Computed values

Formula & Space group & Case & Theory & Remark & Result \\
\hline
LaFe$_{3}$B$_{4}$O$_{12}$ & R32 & neutral O-site vacancy (site 2 of 3), cell size N$_{atoms}$ = 40 & DFT-HSE06 & not the ground state & calculated maximum gap around the Fermi energy 1.513 eV; calculated energy separation between the highest filled and lowest empty states 0.615 eV; total magnetic moment per cell 28 Bohr magnetons; highest spin magnetic moment among all atomic sites 4.182 Bohr magnetons \\
Rh$_{6}$PtGa & C2/m & neutral Pt on the Ga site, 32-atom supercell, referenced to the pure elements & DFT-r2SCAN & - & defect formation enthalpy ΔH$_{f}$ 1.15 eV \\
Sr$_{3}$La$_{3}$ScSe$_{8}$ & R$\bar{3}$m & - & r2SCAN+D3(BJ)-ATM & - & DOS within ~0.4 eV of E$_{F}$ 0.377 states/eV per atom \\
KRhSeS & C2/m & - & PET-OMat-S (machine-learned potential) & - & v$_{t}$ (polycrystal) 2.538 km/s; Debye temperature Θ$_{D}$ from the average sound velocity 299.6 K \\
Al$_{2}$Te$_{5}$ & C2/m & isolated sheet, 1-layer & vdW-DF-C09 & - & calculated E$_{g}$^dir 1.472 eV \\
CePtBi & F-43m & - & r2SCAN+SOC & - & DOS within ~0.2 eV of E$_{F}$ 0.250 states/eV per atom; highest spin magnetic moment among all atomic sites 0.910 Bohr magnetons; magnitude of the largest atomic orbital magnetic moment 0.205 Bohr magnetons \\
thortveitite-type Mn$_{2}$P$_{2}$O$_{7}$ & - & Au-for-Mn substitution, on 1 of 8 sublattice sites & r2SCAN+rVV10 & not the ground state & substitution energy 5.37 eV \\
Au$_{6}$In & R$\bar{3}$ & - & PBEsol+SOC & - & DOS within ~0.4 eV of E$_{F}$ 0.315 states/eV per atom \\
Y$_{5}$Sc$_{4}$In$_{4}$(101) surface & I4/m & 8.8 Å thick & DFT-PBEsol & - & electron work function 3.32 eV \\
FeCoPdNi(110) surface & P4mm & 7.2 Å thick & DFT-HSE06 & - & DOS within ~0.2 eV of E$_{F}$ 0.273 states/eV per atom; spin polarisation near the Fermi level -10.81 %; highest spin magnetic moment among all atomic sites 3.449 Bohr magnetons \\
MnFe$_{3}$Ni(110) surface & I4mm & 3.9 Å thick & DFT-HSE06 & doubtful: it includes the strain energy of another functional's geometry & surface energy per unit area 1.83 J/m² \\
Sr2NiCu3Si2 & P3m1 & (11-20) surface, 10.2 Å film & DFT-HSE06 & - & electron work function 3.32 eV \\
Ba8Ir4AlGa3 & R3m & - & PET-OMAD-S (machine-learned potential) & - & average volume per atom 36.9 Å3/atom \\
Fe7PtNi6 & P4/mmm & - & PBEsol+DMFT & - & largest lasting magnetic moment of any d shell in the paramagnetic regime 2.247 Bohr magnetons; maximum equal-time d-shell moment 2.605 Bohr magnetons \\
Au$_{2}$InSn(100) surface & Pmmn & 8.5 Å thick & r2SCAN+SOC & - & electron work function 4.46 eV \\
Ba2TiMnSe6 & - & (10-10) film, about 12 Å thick, with S for the outermost Se & DFT-PBEsol & - & calculated band gap 0.00 eV \\